compound & space group & system & theory & remark & ¹⁷⁷Hf isotropic hyperfine parameter a$_{iso}$ [MHz] & dipolar ¹⁷⁷Hf hyperfine coupling constant T (A∥ = a$_{iso}$ + 2T) [MHz] \\
\hline
ordered Hf$_{0.5}$Zr$_{0.5}$O$_2$ & Pc & Mg$_\text{Hf}$-W$_\text{Hf}$ associate, polar orthorhombic phase, Hf and Zr in alternate (001) planes, charge -2, spin 1, about C1 symmetry, nucleus: Hf with 7 O at 2.05 to 2.25 Å, 3.53 Å from the atom with the most spin & DD-PBE0 on HSE06 geometries & hardly checked against measurements for such a metal; the isotropic part lacks core polarization & 4.26 & 0.28 \\
baddeleyite-type HfO$_2$ & - & F$_\text{O}$-Y$_\text{Hf}$ associate, charge -1, spin 1/2, on the O site with 3 Hf at a mean 2.08 Å, about C1 symmetry, nucleus: Hf with 7 O at 2.05 to 2.24 Å, 3.37 Å from the atom with the most spin & HSE & hardly checked against measurements for such a metal; the orbital term is left out, and may be large; the isotropic part lacks core polarization & 18.9 & -0.95 \\
hafnon (HfSiO$_4$) & - & B$_\text{Si}$-V$_\text{O}$ associate, charge +2, spin 1/2, about Cs symmetry, nucleus: Hf with 8 O at 2.10 to 2.26 Å, 4.15 Å from the atom with the most spin, mean of 2 alike & HSE & the isotropic part lacks core polarization & -1.75 & -0.07 \\
AlN & - & Hf$_\text{Al}$-Li$_\text{Al}$ associate, charge +1, spin 1, about Cs symmetry, nucleus: Hf with 5 N at 1.99 to 2.82 Å, part of the defect, 4.43 Å from the atom with the most spin & DD-PBE0 on HSE06 geometries & the isotropic part lacks core polarization & -0.02 & 0.51 \\